Simulation summary

PET-OMat-S (machine-learned potential) predicts that the In_Sn defect (next to 3 Au and 3 Cu) in trigonal Au3CuSn4 (space group P-3m1) (1-in-16 replacement) has a substitution energy of -0.09 eV.